Simulation summary

Calculations on Br trapped at a vacancy of C in TaC (Fm-3m) (Br next to 6 Ta and 12 C, including the vacancy's formation, Br taken from Br2 gas, removed C referred to the pure element) with PBEsol on rescaled r2SCAN geometries (remark: not checked against measurements) yield a solution energy (without zero-point energy) of 5.18 eV and a solution energy (with zero-point energy from r2SCAN) of 5.21 eV.
Calculations on He trapped at a vacancy of Al in TiAl (P4/mmm) (He next to 5 Ti and 7 Al, one Ti atom moved from its own site to a site of Al, including the vacancy's formation, He taken from He gas, removed Al referred to the pure element) with PBEsol on rescaled r2SCAN geometries (remark: not checked against measurements; run without spin, though r2SCAN would give the crystal moments) yield a solution energy (without zero-point energy) of 4.07 eV and a solution energy (with zero-point energy from r2SCAN) of 4.14 eV.
Calculations on the bound I–vacancy pair, with the vacancy on the Co site, in CoSi (No. 198) (I next to 6 Co and 7 Si, one Si atom moved from its own site to a site of Co, including the vacancy's formation, I taken from I2 gas, removed Co referred to the pure element) with RPBE on rescaled r2SCAN geometries (remark: not checked against measurements) yield a solution energy (without zero-point energy) of 9.24 eV and a solution energy (with zero-point energy from r2SCAN) of 9.27 eV.
With r2SCAN+rVV10 on rescaled r2SCAN geometries, we obtain for the bound B–vacancy pair, with the vacancy on the O site, in RuO$_2$ (No. 136) (B next to 4 O, including the vacancy's formation, B taken from B2H6 with release of H2, removed O referred to the pure element) (remark: not checked against measurements; run without spin, though r2SCAN would give the crystal moments) a solution energy (without zero-point energy) of 2.03 eV and a solution energy (with zero-point energy from r2SCAN) of 1.74 eV.
With DFT-r2SCAN, we obtain for an extra Rh atom in amorphous MgSiO3 (charge -1, Fermi level at mid-gap, mean over cells' lowest sites) (remark: not checked against measurements; a learned potential made the glass) a solution energy (against bulk Rh) of 3.72 eV and a solution energy (against a free Rh atom) of -1.69 eV.
With PBEsol on rescaled r2SCAN geometries, we obtain for the bound S–vacancy pair, with the vacancy on the Si site, in IrSi (No. 62) (S next to 6 Ir and 2 Si, including the vacancy's formation, S taken from H2S with release of H2, removed Si referred to the pure element) (remark: not checked against measurements) a solution energy (without zero-point energy) of 2.08 eV and a solution energy (with zero-point energy from r2SCAN) of 2.00 eV.
Calculations on the bound Ar–vacancy pair, with the vacancy on the Ti site, in TiAlN$_2$ (No. 141) (Ar next to 6 N and 7 Ti and 5 Al, one Al atom moved from its own site to a site of Ti, including the vacancy's formation, Ar taken from Ar gas, removed Ti referred to the pure element) with DFT-r2SCAN (remark: not checked against measurements) yield a solution energy (without zero-point energy) of 11.01 eV and a solution energy (with zero-point energy) of 11.07 eV.
Calculations on a single Ni interstitial in a-C:H with 36% H content (charge -1, Fermi level at mid-gap, mean over cells' lowest sites) with DD-PBE0 on r2SCAN geometries (remark: not checked against measurements; the glass is a bond-switching model) yield a solution energy (against a free Ni atom) of -1.03 eV.
Calculations on Hf on Si's site in Ti5Si3 (P63/mcm) with RPBE on r2SCAN geometries (remark: not checked against measurements) yield a solution energy (against bulk Hf and bulk Si) of 3.92 eV.
Calculations on an iodine interstitial in HfN (No. 225) (most stable site, I takes a site of N and pushes that atom out, I next to 6 Hf and 12 N, host N displaced off the lattice sites, I taken from I2 gas) with PBEsol on rescaled r2SCAN geometries (remark: not checked against measurements; the lowest interstitial has a host atom off its site, which may take a high barrier to reach; the small cell strains the interstitial, raising its energy) yield a solution energy (without zero-point energy) of 13.93 eV and a solution energy (with zero-point energy from r2SCAN) of 13.96 eV.
Calculations on nitrogen-site bismuth in TiN (No. 225) (rich limits set by the pure elements or spontaneous vacancies, ignoring other compounds) with DFT-r2SCAN (remark: not checked against measurements) yield a solution energy (Ti-rich, Bi from bulk Bi) of 10.30 eV and a solution energy (N-rich, Bi from bulk Bi) of 12.52 eV.
With optB86b-vdW on r2SCAN geometries, we obtain for a magnesium interstitial in ZrC (No. 225) (remark: not checked against measurements) a solution energy (against bulk Mg) of 6.85 eV.
With optB86b-vdW on r2SCAN geometries, we obtain for an iridium interstitial in W$_2$C (No. 162) (remark: not checked against measurements) a solution energy (against bulk Ir) of 4.68 eV.
With optB86b-vdW on r2SCAN geometries, we obtain for titanium-site zirconium in TiSi$_2$ (No. 63) (remark: not checked against measurements) a solution energy (against bulk Zr and bulk Ti) of -0.01 eV.
With RPBE on r2SCAN geometries, we obtain for rhodium-site cadmium in RhSi (No. 62) (rich limits set by the pure elements or spontaneous vacancies, ignoring other compounds) (remark: not checked against measurements) a solution energy (Rh-rich, Cd from bulk Cd) of 2.80 eV and a solution energy (Si-rich, Cd from bulk Cd) of 1.22 eV.
With DFT-r2SCAN, we obtain for a zinc interstitial in MoN (No. 62) (remark: not checked against measurements; the perfect host can distort, which makes this less sure) a solution energy (against bulk Zn) of 7.79 eV.
Calculations on nickel-site yttrium in Ni$_2$Si (No. 62) (the lowest of the inequivalent sites, rich limits set by the pure elements or spontaneous vacancies, ignoring other compounds) with DFT-r2SCAN (remark: not checked against measurements) yield a solution energy (Ni-rich, Y from bulk Y) of 2.16 eV and a solution energy (Si-rich, Y from bulk Y) of 1.37 eV.
Calculations on ruthenium-site calcium in RuSi (No. 221) (rich limits set by the pure elements or spontaneous vacancies, ignoring other compounds) with optB86b-vdW on r2SCAN geometries (remark: not checked against measurements; may not be converged with the cell's size) yield a solution energy (Ru-rich, Ca from bulk Ca) of 3.07 eV and a solution energy (Si-rich, Ca from bulk Ca) of 2.46 eV.
With DFT-r2SCAN, we obtain for a single interstitial Ti atom in a-AlN (charge +4, Fermi level at mid-gap, mean over cells' lowest sites) (remark: not checked against measurements; a learned potential made the glass) a solution energy (against bulk Ti) of 1.75 eV and a solution energy (against a free Ti atom) of -2.90 eV.
Calculations on a single interstitial Ni atom in a-GeO$_2$ (charge +2, Fermi level at mid-gap, mean over cells' lowest sites) with HSE06 on r2SCAN geometries (remark: not checked against measurements; a learned potential made the glass) yield a solution energy (against a free Ni atom) of -4.32 eV.
With RPBE on r2SCAN geometries, we obtain for nickel-site silver in NiSi$_2$ (No. 225) (rich limits set by the pure elements or spontaneous vacancies, ignoring other compounds) (remark: not checked against measurements) a solution energy (Ni-rich, Ag from bulk Ag) of 3.37 eV and a solution energy (Si-rich, Ag from bulk Ag) of 2.43 eV.
With PBEsol on r2SCAN geometries, we obtain for a single Fe impurity atom in fluorosilicate glass (FSG) (SiOF) with 7% F (charge +2, Fermi level at mid-gap, mean over cells' lowest sites) (remark: not checked against measurements; the glass is a bond-switching model) a solution energy (against bulk Fe) of 4.67 eV and a solution energy (against a free Fe atom) of -0.98 eV.
With PBEsol on r2SCAN geometries, we obtain for zirconium-site ruthenium in ZrSi$_2$ (No. 63) (remark: not checked against measurements) a solution energy (against bulk Ru and bulk Zr) of 2.73 eV.
With DFT-r2SCAN, we obtain for aluminum-site manganese in Ni$_2$Al$_3$ (No. 164) (the lowest of the inequivalent sites, rich limits set by the pure elements or spontaneous vacancies, ignoring other compounds) (remark: not checked against measurements) a solution energy (Ni-rich, Mn from bulk Mn) of -0.02 eV and a solution energy (Al-rich, Mn from bulk Mn) of 1.05 eV.